Simulation summary

* Al3Ga4ZnCa2 in No. 115, V_Ca[0], calculated in a cell of 30 atoms: HSE06 average DOS within approximately ±0.4 eV of the Fermi level 0.208 states/eV per atom
* Hf4ZrRh in P4/mmm, Y substituting for Hf (12-fold site), 25% Y: HSE06 average DOS within approximately ±0.4 eV of the Fermi level 0.974 states/eV per atom
* Ge3Si5C6 in Cm, neutral Si vacancy (site 4 of 5), 42-atom cell: LDA average DOS within approximately ±0.4 eV of the Fermi level 0.093 states/eV per atom
* WZrN in No. 129, F_N, 1/8 substitution: HSE06 average DOS within approximately ±0.4 eV of the Fermi level 0.631 states/eV per atom
* NiZnAs in F-43m, Pd substituting for Ni, 1 in 8: r2SCAN average DOS within approximately ±0.4 eV of the Fermi level 0.403 states/eV per atom
* Ru2La2CGe2 in No. 12: PBEsol average DOS within approximately ±0.4 eV of the Fermi level 0.514 states/eV per atom
* Fe2B in I4/mcm, Ni substituting for Fe, 1 in 16: HSE06 average DOS within approximately ±0.4 eV of the Fermi level 0.296 states/eV per atom, spin polarization P close to the Fermi level -19.58 %, net magnetic moment of the simulation cell (spin only) 38.5 Bohr magnetons, maximum spin magnetic moment on a single atom 2.956 Bohr magnetons
* In3Zn4La2Mg in No. 21, Hg_In (4-fold site), 1/9 substitution: LDA average DOS within approximately ±0.4 eV of the Fermi level 0.417 states/eV per atom